Simulation summary

Crystal  Symmetry  System  Functional  Remark  Result  measured
C2HfTi  R-3m  (10-10) facet, 4.6 Å film  DFT-LDA  -  electronic density of states near the Fermi level (within about 0.2 eV) 0.787 states/eV per atom  -
LiNaNbO6Ta  R3  point defect Pb(Li), 1 in 4  DFT (PBE)  -  unit cell dimension a 5.540 Å; lattice parameter c 13.88 Å; average of the 6 shortest interatomic distances from the doping site 2.586 Å; relative variation of the volume per atom 5.157 %  -
AlGaN2  Pmc2_1  (010) facet, 5.5 Å film  DFT (PBEsol)  doubtful: it includes the strain energy of another functional's geometry  surface energy per unit area 1.78 J/m^2  -
Bi3SbTe6  Cm  sheet, 1 layer  PBE+D3(BJ)  -  mean nearest-neighbour distance 3.055 Å; height difference Δz between the highest and lowest atoms 7.556 Å; unit cell dimension a 4.319 Å; lattice parameter b 7.494 Å  -
ClCs3O  Pnma  (010) facet, 9.0 Å film  MACE-MPA-0 (machine-learned potential)  -  surface energy per unit area 0.13 J/m^2  -
Ru2TaV  P4/mmm  (110) facet, 10.3 Å film  rSCAN  doubtful: it includes the strain energy of another functional's geometry  surface energy per unit area 2.74 J/m^2  -
FeLiP  P4/nmm  point defect V(P)^0, 24-atom cell, from the pure elements  MACE-MPA-0 (machine-learned potential)  -  formation energy 3.59 eV  -
AuIn2  -  (111)-oriented film, about 11 Å thick, with Al for the outermost In  DFT (PBE)  -  theoretical electronic band gap 0.00 eV  -
Al4Ga3P7  R3m  point defect Ga(Al)^0 (site 2 of 4), 42-atom cell  HSE06@PBE  -  theoretical largest spacing between adjacent energy levels near the Fermi level 2.256 eV; theoretical energy gap between occupied and unoccupied states 2.256 eV  -
wurtzite BN  -  (10-10) facet, 13.2 Å film  MS2  -  electron affinity (EA) 2.28 eV  BN (cubic, F-43m): electron affinity = -0.3 eV
zinc-blende AlAs  F-43m  (110) surface, 18.1 Å film  DFT (PBEsol)  -  mean nearest-neighbour distance 2.448 Å; z_max − z_min of the slab's atomic positions 16.53 Å; shortest interatomic contact 2.426 Å  -
O3-LiMoO2  -  (11-20) facet, 5.5 Å film  DFT-LDA  doubtful: it includes the strain energy of another functional's geometry  surface energy per unit area 1.91 J/m^2  -
Cs2SiCl5F  I4mm  -  DFT (r2SCAN)  -  E_form -2.06 eV per atom  -
NiSi  -  (001)-oriented film, about 9 Å thick  DFT (r2SCAN)  -  work function Φ 4.80 eV  -
Br6CrFe  R3  two-dimensional structure, 1 layer  MACE-MPA-0 (machine-learned potential)  not the ground state; doubtful: it includes the strain energy of another functional's geometry  E_form -0.76 eV per atom  -
Ba2S3  I41md  (110) surface, 6.5 Å film  DFT (PBEsol)  -  theoretical minimum direct band gap 1.657 eV  -